Simulation summary

Formula; Case; Theory; Remark; Bader charge of the reacting W atom at the transition state [e]; Bader charge of the reacting C atom at the transition state [e]; Bader charge of the reacting H atom at the transition state [e]
bare W(110); "reaction Hf(NMe2)4 → C8H23HfN4* + H* (by C-H scission; Hf(NMe2)4 = tetrakis(dimethylamido)hafnium) at a full inhibitor layer of (3-aminopropyl)triethoxysilane (bound by APTES → SiC7H18NO2* + C2H5O*; 1.3 per nm²), 1.48 nm² cell"; r2SCAN+rVV10; the reference layer relaxed to a lower form; 0.15; 0.33; -0.31